DFT results

| crystal | space group | theory | result |
|---|---|---|---|
| Zr2C | P-3m1 | DFT-r2SCAN | spectral position of the reflectivity minimum 480 nm; dip reflectance 33 % |
| Li$_{2}$MgI$_{2}$Br$_{2}$ | No. 65 | r2SCAN+rVV10 | computed E$_{gap}$ 4.17 eV |
| AgAuTa$_{2}$S$_{4}$ (silver gold tantalum sulfide) | No. 164 | DFT-r2SCAN | average Bader charge of Ag 0.31 e; average Bader charge of Au 0.17 e; average Bader charge of Ta 1.64 e; average Bader charge of S -0.94 e |
| Rh$_{2}$Ga$_{2}$Ge (rhodium gallium germanide) | No. 164 | DFT-r2SCAN | average Bader charge of Rh -0.73 e; average Bader charge of Ga 0.53 e; average Bader charge of Ge 0.39 e |
| RhB (rhodium boride) | No. 194 | DFT-r2SCAN | maximum ρλ over the transport axes 22.7 ×10⁻¹⁶ Ω m² |
| Cs$_{2}$TaI$_{4}$Cl$_{2}$ | No. 12 | r2SCAN+rVV10 shifted to the HSE06 gap | 589 nm refractive index for polarization 35° off the c-axis 2.00; RI at 589 nm (vibration direction 44° from a) 2.10; refractive index at 589 nm in a direction 4° from the b axis 2.19 |
| YAcBi2O6 | R3 | DFT-r2SCAN | E$_{g}$ (r2SCAN, no SOC) 3.53 eV |
| Ba-Au-Zn compound Ba$_{2}$AuZn$_{2}$ | No. 12 | DFT-r2SCAN | unscreened intraband plasma energy 2.86 eV; lowest of the three principal unscreened plasma energies 2.26 eV; lowest bulk plasmon energy 7.55 eV; Q$_{LSP}$ (−ε′/ε″) at 633 nm 1.0; solar absorptance α$_{s}$ (opaque) 36 %; light transmittance τ$_{v}$ of a 10 nm layer 46 % |